Computed values

| crystal | space group | system | theory | remark | result |
|---|---|---|---|---|---|
| Pt(111) with adsorbed CH3 | - | - | rev-vdW-DF2 | - | shortest C–Pt bond length between adsorbate and surface 2.07 Å; d(C–H) in the adsorbate 1.10 Å |
| gas-phase reaction BH2(NH2) → BH + NH3 | - | - | transition-state theory on ωB97M-V//PBE0-D3(BJ) | not checked against measurements; the saddle lies below the separated products; the program warned about an electronic state | log10(k∞/s⁻¹) at 200 °C -37.1; log10(k∞/s⁻¹) at 300 °C -27.6; log10(k∞/s⁻¹) at 400 °C -21.4 |
| one Ru adatom on a bare (001)-oriented surface of the tetragonal W2N polymorph with the β-Mo2N crystal structure | - | unreacted adsorbed state | RPBE | the same calculation in r2SCAN+rVV10 missed its lab check; rests on an intact structure that is metastable against reacting with the surface; the surface is metastable, as it has a lower form | −E_ads, relative to the free atom (positive for stable adsorption) 5.11 eV |
| gaseous YCl2(SMe)⁺ | - | doublet, cation of: dichloro(methanethiolato)yttrium | ωB97X-D3(BJ) | - | centre-to-ligand Y–Cl distance 2.372 Å; Y–S interatomic distance 2.739 Å; bond angle ∠(Cl–Y–Cl) 115 °; smallest angle subtended at yttrium by its chlorine and sulfur neighbours 94 °; widest angle at yttrium between Y–Cl and Y–S bonds 96 ° |
| sapphire (Al2O3) | - | point defect Pt_Al, atoms exchanged with reservoirs of the pure elements | HSE06 | a hybrid suits this metal reservoir poorly; not checked against measurements | E_f(q = -2, E_F = E_VBM) 19.87 eV; E_f(q = -3, E_F = E_VBM) 26.00 eV |
| Ru | P63/mmc, no. 194 | W_Ru at the prismatic ⟨a⟩ edge dislocation, slip vector 1/3⟨11-20⟩, slip plane (1-100), dislocation line parallel to [0001], linear defect density 1 per 8.5 Å | PBEsol | the same calculation in r2SCAN missed its lab check in other metals | binding energy to the dislocation (positive = attractive) 0.45 eV |
| gas-phase dissociative ionization e⁻ + InH2Et → InHEt + H⁺ + 2 e⁻ | - | - | ωB97M-V//ωB97X-D3(BJ) | not checked against measurements | thermochemical onset at 0 K 16.49 eV |
| amorphous SiO2 with 4.1 OH per 100 Å² of surface | - | reaction O-[C6H12BO2]* + MoO2Cl2 → O-MoOCl2(O[C6H12BO2])* at a full inhibitor layer of pinacolborane (bound by HBpin + H* → BC6H12O2* + H2; 2.8 per nm²), A = 1.45 nm² per cell | rev-vdW-DF2//r2SCAN+rVV10 | not checked against measurements; one patch of a glass that a learned potential made; the reference layer relaxed to a lower form; the slab has a lower form | E(adsorbed products) − E(separated reactants) -0.02 eV |
| 4H-SiC | P63mc | vacancy of Si, on the quasi-cubic site of Si, net spin 2 μB at charge -2 and 1 μB at charge -3 | HISS | such values missed their lab check | emission FWHM at 0 K for hole capture in charge state -3 0.43 eV |
| clean (111) facet of Cu | - | reaction Hf(MeCp)2Me(OMe) → Hf(MeCp)2(OMe)* + Me* (Hf(MeCp)2Me(OMe) = methoxo(methyl)bis(methylcyclopentadienyl)hafnium) at a full inhibitor layer of butanethiol (bound by BuSH → C4H9S* + ½ H2; 6.1 per nm²), less one molecule per cell,, A = 1.48 nm² per cell | optB88-vdW//r2SCAN+rVV10 | not checked against measurements; a product has no bond to the surface, and might desorb; a surface atom is drawn up, over an unknown barrier | E(adsorbed products) − E(separated reactants) 0.83 eV |
| clean amorphous InGaZnO4 surface | - | surface Zn atom (bonded to 3 O, and to N of the adsorbate; 1.7 Å below the adsorbate-free surface's top heavy atom) beside intact adsorbed aniline, at a coverage of 0.86/nm² | r2SCAN on r2SCAN+rVV10 geometries | one small patch, and a learned potential made the glass | net Bader charge of the zinc atom in the ground state 1.27 e; net Bader charge of the core-ionized zinc atom, core-hole charge included 1.86 e |
| the gas-phase dissociative electron attachment e⁻ + MoCp2(OH) → MoCp2⁻ + OH | - | - | r2SCAN-D4//ωB97X-D3(BJ) | not checked against measurements | thermochemical onset at 0 K 2.68 eV |
| ZrSi2 | Cmcm, no. 63 | off-center Zr on the Si site, Si (4c), 1NN: Si, 2.39 Å | r2SCAN + dilute-defect thermodynamics | not checked against measurements | low-temperature effective formation energy at exact stoichiometry 3.99 eV |
| dissociative electron attachment to gas-phase SiHClBrI yielding I⁻ and SiHClBr | - | - | r2SCAN-D4//ωB97X-D3(BJ) | not checked against measurements | thermochemical onset at 0 K -0.01 eV |
| Si(100)-(2×1):H (one H on each dimer atom) with 0.8 H per nm² replaced by Br | - | surface area of 1.18 nm² per cell | r2SCAN+rVV10 | from a provisional projection | average back-bond ICOHP to Si before surface modification (bonds that stay intact, surface Si that receives 1 added Br) -5.35 eV; avg. ICOHP (Si–Si back bonds, intact), after modification, surface Si bound to 1 added Br -5.34 eV |
| Σ3 (112) symmetric tilt grain boundary about the [1-10] axis in CsCl-type NiAl, with W substituting for Al | - | 2.49 solute atoms/nm² | PBEsol + Landauer transport | the same calculation in r2SCAN missed its lab check on pure metals' clean boundaries; may not be converged | increase in resistance-area product over the clean boundary 0.543 fΩ m²; areal resistance 0.824 fΩ m²; electron reflection coefficient R (mean) 46.4 %; Landauer conductance divided by cross-sectional area 0.5628 ×10¹⁵ S/m² |
| amorphous phase of In-Ga-Zn-O with 3:1:2 cation stoichiometry | - | In atom (neighbours O at 2.10, 2.11, 2.12 and 2.19 Å; nearest metal In at 2.94 Å; 2.21 Å from the defect) at an O vacancy holding one H (charge 0; as H on metal; the missing O was bonded to 3 In and 1 Ga; nearest metals In at 2.0 Å, Ga at 2.1 Å, In at 2.2 Å, In at 2.3 Å and Zn at 3.2 Å) | r2SCAN | a learned potential made the glass; it may ionize in a larger cell; this form is never the stable one in HSE06 | s contribution to the local spin moment in the PAW sphere 0.062 electrons; n_p↑ − n_p↓ within the atomic PAW sphere 0.053 electrons; d-orbital spin population in the atom's PAW sphere 0.013 electrons |
| the aqueous cleavage of the Si-O bond of Si(OH)3-OHf(OH)3 (a cluster model of a silicate of Hf) by water (helped by H3PO4) | - | 3 further explicit waters, etchant at 1 mol/L, associative path | ωB97M-V/C-PCM//B3LYP-D4 | this method missed its lab check; the metal has fewer neighbors than in many solids, so may react far more easily than its film; the metal may hold too few waters; forms with a further bridge, which can be much lower, were left out | free energy of activation ΔG_act (25 °C, max. rise from reactants or any prior minimum) 91.3 kJ mol⁻¹; log10 k (Eyring, per bond, k in s⁻¹, 25 °C, 1 M etchant) -3.2 |
| an isolated pair of neutral He and Mn atoms | - | lowest electronic state found | scalar-relativistic r2SCAN | - | energy spacing of the two most stable electronic configurations identified at an interatomic distance of 1.5 Å 0.58 eV; energy spacing of the two most stable electronic configurations identified at an interatomic distance of 1.6 Å 0.67 eV; energy spacing of the two most stable electronic configurations identified at an interatomic distance of 1.8 Å 0.84 eV |
| zinc-blende GeSi | F-43m | C on Ge's site, ordered model, neutral | r2SCAN | - | separation between the carbon atom and each of its 4 nearest silicon atoms 2.02 Å; C–Si bond-stretching stiffness for each of the 4 Si atoms closest to C 4.8 eV/Å² |
| Al0.83Sc0.17N in the flat-layer P6_3/mmc-type hexagonal structure (planarity imposed), 2.08% of cation sites occupied by La | - | σ = 0, single SQS configuration, Al39Sc8LaN48 | r2SCAN+rVV10 | not checked against measurements | lattice constant a 3.382 Å; c-axis length 4.256 Å |
| B19′ ZrCu martensite | - | crystal structure from r²SCAN, cell edges a, b, c in order of increasing length | r2SCAN + Boltzmann transport with a constant relaxation time | this method missed its lab check on Hall coefficients for a constant mean free path; the lattice has imaginary phonons at 295 K in one or more functionals; the mean Hall coefficient's sign depends on the scattering that is assumed | 295 K ordinary Hall coeff. (low field, avg. over directions, − for electrons, + for holes) -0.584 ×10⁻¹⁰ m³/C |
| isolated neutral Cd–W atom pair | - | most stable electronic state found | scalar-relativistic r2SCAN | - | energy of the highest occupied orbital at an internuclear distance of 0.9 Å -4.01 eV; energy of the highest occupied orbital at an internuclear distance of 1 Å -4.03 eV; energy of the highest occupied orbital at an internuclear distance of 1.1 Å -5.03 eV; energy of the highest occupied orbital at an internuclear distance of 1.2 Å -5.07 eV; energy of the highest occupied orbital at an internuclear distance of 1.3 Å -4.91 eV; energy of the highest occupied orbital at an internuclear distance of 1.4 Å -4.24 eV |
| splitting of W(CH3)Cl4* into co-products WCl4* and CH3* on the (110) face of tungsten | - | - | optB88-vdW//rev-vdW-DF2 | the same calculation in rev-vdW-DF2 missed its lab check | activation energy from the adsorbed reactant 0.52 eV |
| initially bare RuAl(110), after adsorbing 16.0 S per nm² | - | reaction S(g) → S(surface), 1.00 nm² cell | RPBE//r2SCAN+rVV10 | r2SCAN+rVV10 missed its lab check; a rebuilt layer, which a real surface needn't reach; r2SCAN+rVV10's magnetism here may be an artefact | ΔE_r averaged over coverage from 0 to this value -3.80 eV |
| m-HfO2 | - | point defect W_i, charge -1, spin 1/2, about C1 symmetry, nucleus: O with 4 Hf at 2.15 to 2.30 Å and 1 W at 2.28 Å, 2.28 Å from the atom with the most spin | HSE06 | - | Fermi contact hyperfine coupling a_iso of ¹⁷O -7.03 MHz; ¹⁷O dipolar hyperfine coupling T (A∥ = a_iso + 2T) -1.57 MHz; electric quadrupole interaction constant eQV_zz/h of O-17 -2.16 MHz; EFG asymmetry (V_xx − V_yy)/V_zz 0.77; net unpaired spin inside the atomic Voronoi polyhedron 0.028 electrons; atomic s spin population ρ_s (PAW sphere) 0.001 electrons |
| Si vacancy with added 2 H near the interface of SiO2 on 4H-SiC(11-20) | - | site 2.3 Å into 4H-SiC from slab interface 1 | HSE06 | one site in one model | net magnetic moment (spin only) in charge state -2 0.00 μB |
| single W-for-Ni substitution in the outermost atomic layer of the Ni-terminated (100) facet of δ-Ni2Si | - | indices refer to a cell with b < a < c | r2SCAN+rVV10 on rescaled rev-vdW-DF2 geometries | the same calculation in rev-vdW-DF2 missed its lab check on pure metals; run without spin, though it may be magnetic | segregation energy E_seg with respect to the same type of site at a depth of 4.4 Å (negative if this site is favoured) 0.91 eV |
| silylating agent trimethylchlorosilane adsorbed on unpassivated iridium (111) | - | intact molecule, surface coverage 0.98 nm^-2 | r2SCAN+rVV10 | this method missed its lab check; at best metastable, as a reacted form is lower in r2SCAN+rVV10 | adsorption energy E_ads (negative = exothermic) -0.76 eV |
| gaseous HCNH⁻ | - | anion of: iminomethyl radical | ωB97M-V//ωB97X-D3(BJ) | - | multiplicity of the most stable spin state 1 |
| ligand redistribution Ga(CH3)3(g) + Al(C2H5)3(g) → Ga(C2H5)(CH3)2(g) + Al(C2H5)2(CH3)(g) | - | - | PW6B95-D3(BJ)//ωB97X-D3(BJ) | not checked against measurements | ΔH of reaction at 298 K -3.3 kJ mol⁻¹ |
| amorphous In-Zn oxide (In:Zn = 2:1) | - | O atom (bonded to 3 In and 1 Zn; 2.77 Å from the defect) at interstitial H (charge +1; as a hydroxyl; nearest metals Zn at 2.7 Å, In at 2.7 Å, In at 2.9 Å, Zn at 3.0 Å and In at 3.2 Å) | LAK on r2SCAN geometries | such values missed their lab check; a learned potential made the glass | ¹⁷O C_Q 3.60 MHz |